{"compound": "Pd diffusion along the coincidence interface of Cu(111) with β-Si3N4(0001)", "system": "matched at 9:1 surface cells, rotated by 0°, Si3N4 strained by -0.3% and -0.3%", "method": "RPBE", "remark": "the same calculation in r2SCAN missed its lab check; an idealized interface", "Pd_Cu–V_Cu pair migration barrier along [-101] [eV]": 1.06, "Pd_Cu–V_Cu pair migration barrier along [1-21] [eV]": 1.06}
{"compound": "aqueous equilibrium [Ce(H2PO4)2(H2O)6]⁺ + H2PO4⁻ ⇌ [Ce(H2PO4)3(H2O)6]", "system": "ligand, in any protonation state: phosphate", "method": "ωB97M-V/C-PCM//B3LYP-D4 with no outer waters", "remark": "the same calculation in ωB97M-V/SMD missed its lab check", "lg K for complex formation at 25 °C": 7.3}
{"compound": "interstitial Li near the a-Al2O3/a-InGaZn4O7 interface", "system": "1.3 Å into the amorphous Al2O3 from interface 1, bonded to 4 O at charge +1", "method": "HSE06 hybrid DFT", "remark": "one site in one model; shallow levels aren't counted", "equilibrium charge state over the entire bandgap of amorphous InGaZn4O7 [e]": 1}
{"compound": "amorphous oxide with a metal composition of In:Ga:Zn = 2:1:3", "system": "Zn atom (bonded to 4 O; 3.08 Å from the defect) at interstitial H (charge -1; as a hydroxyl; nearest metals Ga at 2.3 Å, Zn at 2.6 Å, Ga at 2.6 Å, In at 2.8 Å and In at 2.8 Å)", "method": "LAK on r²SCAN geometries", "remark": "such values missed their lab check; a learned potential made the glass; metals trap two of the electrons, and in HSE06 such forms are almost never as stable as charge +1; includes a lasting rearrangement of the glass; the sign means little, as η is near 1", "QCC C_Q for Zn-67 [MHz]": 17.0}
{"compound": "clean (0001) surface of β-Si3N4", "system": "surface Si atom (bonded to 3 N, and to Cl of the adsorbate; 0.2 Å below the adsorbate-free surface's top heavy atom; one of 2 alike) beside reacted Si2Cl6 (split into Cl4Si2 (on N and Si) and 2 × Cl (on Si)), coverage 0.67 per nm²", "method": "HSE06 ΔSCF on r²SCAN+rVV10 geometries", "remark": "its lab check passed, but had no case like this; the surface is metastable, as it has a lower form; other products may be lower", "Si 2p3/2 core-level binding energy (CLBE, from the surface's pre-adsorption vacuum level, aligned to one measured peak) [eV]": 107.71, "silicon 2p3/2 core-electron binding energy shift (ΔCEBE) from the same level in the substrate [eV]": 0.90}
{"compound": "Pd/Ir(111) (single adatom)", "method": "RPBE", "remark": "the same calculation in r2SCAN+rVV10 missed its lab check on barriers", "Ea for hopping along the fast-diffusion direction [eV]": 0.163}
{"compound": "trigonal Nb2N", "space_group": "P-31m", "system": "F trapped at a vacancy of Nb", "method": "PBEsol on rescaled r²SCAN geometries", "remark": "not checked against measurements", "log₁₀ cv for 50% F trapping at 100 °C (cv in vacancies per host atom)": -34.8, "log₁₀ cv for 50% F trapping at 400 °C (cv in vacancies per host atom)": -19.5, "log₁₀ cv for 50% F trapping at 800 °C (cv in vacancies per host atom)": -12.3}
{"compound": "adsorbate-free AlN(10-10)", "system": "etch step COF2(g) → COF (on 1 Al and 1 N) + F (on 1 Al), with the surface's Al-N formed, and Al-N parted (COF2 breaking its C-F bond), 0.93 nm² cell", "method": "r²SCAN+rVV10", "remark": "not checked against measurements; crowded by its periodic images; no saddle was found", "energy barrier measured from the path's initial state [eV]": 0.00}